{"formula": "underdense amorphous InGaZnO4 of density 4.75 g/cm³", "case": "Zn atom (bonded to 4 O; 2.27 Å from the defect) at interstitial H (charge -1; as a hydroxyl; nearest metals Zn at 2.3 Å, Ga at 2.3 Å, In at 2.6 Å, In at 2.8 Å and In at 2.8 Å)", "xc": "LAK on r2SCAN geometries", "remark": "such values missed their lab check; a learned potential made the glass; it may ionize in a larger cell; metals trap two of the electrons, and in HSE06 such forms are almost never as stable as charge +1; includes a lasting rearrangement of the glass", "quadrupole coupling C_Q of ⁶⁷Zn [MHz]": 20.1}